Calculated properties

When P substituting for C (site 6 of 6) in MoSiC2 [P3m1] (4.17% P) is calculated with DFT (PBEsol), the DOS near EF (about ±0.4 eV) is 0.478 states/eV per atom.

In experiments on Cs2O (R-3m), the band gap is 2.0 eV (n-type). We ran DFT (PBE) on Cs2O (11-20) [R-3m] (6.4 Å thin film) and found that its calculated band gap is 0.62 eV.

We ran r2SCAN meta-GGA on LiNbO3-type SnMnO3 (remark: doubtful) and found that its DOS near EF (about ±0.4 eV) is 0.036 states/eV per atom.

When ordered Sn0.25Ge0.75S0.375Se0.625 [Pm] is calculated with DFT (PBE), the calculated band gap is 0.76 eV.

We ran LAK on Te_Br in TiOBr [Pmmn] (12.5% Te substitution) and found that its DOS near EF (about ±0.4 eV) is 0.531 states/eV per atom.

We ran DFT (PBEsol) on ordered In0.5Al0.5P (010) [Cm] (6.0 Å thin film) and found that its conduction band minimum below the vacuum level is 4.43 eV.

We ran SCAN on InGaSc2O6 [Cm] and found that its orientationally averaged effective hole mass (harmonic average) is 3.182 m_0.

When neutral Li_i in 2H graphite (C) (48-atom cell, μi = μi(pure element)) is calculated with r2SCAN+rVV10 (remark: doubtful), the ΔEf is 0.06 eV.

When O_N (site 3 of 3) in InSc5N6 [P-3m1] (1/18 substitution) is calculated with DFT (PBEsol), the cell parameter a is 3.189 Å, the unit cell dimension c is 15.52 Å, the average nearest-neighbor distance at the 6-coordinate dopant site is 2.282 Å and the relative variation of the volume per atom is -0.233 %.

When neutral Te_Se (site 1 of 3) in ordered NbSe1.5Te0.5 [P3m1] (biaxially strained by +1% in the (0001) plane, cell of 24 atoms) is calculated with optB88-vdW, the DOS near EF (about ±0.4 eV) is 0.672 states/eV per atom.

We ran DFT (PBE) on ordered Ga0.5Al0.5P [R3m] and found that its cell parameter a is 3.893 Å and its unit cell dimension c is 19.07 Å.

When CoRuSi2Sb2 (11-20) [R3m] (6.2 Å thin film) is calculated with DFT (PBEsol), the specific surface energy is 0.73 J/m^2.